BaAu2Sn (R-3m, No. 166)
functional: r2SCAN
electrons per atom (filled shells, Sn 5p): 3.3
band centre from the Fermi level (filled shells, Sn 5p): -2.84 eV

Rb3NbF7 (Cm, No. 8)
functional: r2SCAN
electrons per atom (filled shells, Rb 4p): 6.0
band centre from the valence band top (filled shells, Rb 4p): -11.98 eV
electrons per atom (filled shells, Nb 4d): 2.5
band centre from the valence band top (filled shells, Nb 4d): -5.57 eV
electrons per atom (filled shells, F 2p): 5.6
band centre from the valence band top (filled shells, F 2p): -6.26 eV

CsVBr3 (P63/mmc, No. 194)
functional: r²SCAN+U+rVV10
electrons per atom (filled shells, Cs 5p): 6.0
band centre from the valence band top (filled shells, Cs 5p): -7.96 eV
electrons per atom (filled shells, V 3d): 3.7
band centre from the valence band top (filled shells, V 3d): -0.88 eV
electrons per atom (filled shells, Br 4p): 5.6
band centre from the valence band top (filled shells, Br 4p): -2.86 eV

Mn3Co2RuAs3 (Amm2, No. 38)
functional: r2SCAN
electrons per atom (filled shells, Mn 3d): 5.6
band centre from the Fermi level (filled shells, Mn 3d): -3.28 eV
electrons per atom (filled shells, Co 3d): 8.0
band centre from the Fermi level (filled shells, Co 3d): -2.02 eV
electrons per atom (filled shells, Ru 4d): 7.5
band centre from the Fermi level (filled shells, Ru 4d): -2.78 eV